DFT results

With DD-r2SCAN, we obtain for an interstitial N atom in baddeleyite (zirconium(IV) oxide) (charge-state-specific ground-state geometry) (remark: the supercell may bias an open shell's anisotropy; not checked against measurements) a strain derivative of the defect formation energy, dE_f/dε, for biaxial tension in the (001) plane, q = +2, E_F at the VBM of -92 meV/% and a strain coefficient of the formation energy for uniaxial stress along [100], tension positive, charge state q = +2, E_F = VBM of 20 meV/%.
Calculations on the gas-phase dissociative electron attachment e⁻ + Mo(cod)(CO) → Mo(cod)⁻ + CO (cod: 1,5-cyclooctadiene) with PBE0-D3(BJ)//ωB97X-D3(BJ) (remark: not checked against measurements; a ground state's spin is unsure) yield a thermochemical threshold at 0 K of 1.11 eV.
With ωB97M-V//ωB97X-D3(BJ), we obtain for the gas-phase dissociation RuH2F⁺ (rearranged) → RuH2⁺ (rearranged) + F (remark: not checked against measurements) a fragmentation energy at 0 K of 3.17 eV.
With HISS, we obtain for N occupying the oxygen site in a-InGaZnO4 (O site, pre-defect nearest-neighbor distances 1.88 Å (Ga), 1.96 Å (Ga), 2.08 Å (Zn), 2.28 Å (In)) (remark: a learned potential made the glass; not checked against measurements, and a related check on crystals missed; one site in one model) a transition level (+1/-1) below E_c of 1.11 eV and a transition level (+1/-1) above E_v of 2.45 eV.
With ωB97M-V//ωB97X-D3(BJ), we obtain for HfCl3(O2CH) → HfCl3 + O2CH (gas phase) (remark: not checked against measurements) a 0 K bond dissociation energy of 5.68 eV.
Calculations on the reaction Zn* + 2 HCl(g) + THF(g) → Zn vacancy holding 2 H + ZnCl2(THF)(g) at a top Zn atom (originally bonded to 3 O) on clean (10-10)-oriented slab of wurtzite ZnO (1.34 nm² supercell) with RPBE//r2SCAN+rVV10 (remark: not checked against measurements) yield an energy of the overall reaction per atom removed of -1.97 eV.
Calculations on the reaction 1/2 Cl2(g) → Cl(surface) on initially bare Ru(0001), after adsorbing 11.9 Cl per nm² (0.76 nm² cell) with RPBE//r2SCAN+rVV10 (remark: r2SCAN+rVV10 missed its lab check) yield a cumulative average reaction energy up to this coverage, starting from zero of -1.19 eV and an average ΔE of reaction over the coverage range from 7.9 per nm² to the present coverage of -0.22 eV.
Calculations on Ti4 cluster on freestanding monolayer MoS2 with one in 16 top S atoms missing (not reacted with the substrate) with HSE06+D3(BJ)//r2SCAN+rVV10 (remark: the same calculation in r2SCAN+rVV10 missed its lab check; rests on an intact structure that is metastable against reacting with the surface; the program warned about an electronic state; the flat form isn't level) yield an energy of the heaped or upright form less the flat-lying form of 1.05 eV.